DFT-PBEsol run on SnPtGe in F-43m, no. 216 finished: heat of formation = -0.38 eV atom⁻¹
DFT-PBEsol run on Ti2PtPd in Cmmm, no. 65 finished: heat of formation = -0.76 eV atom⁻¹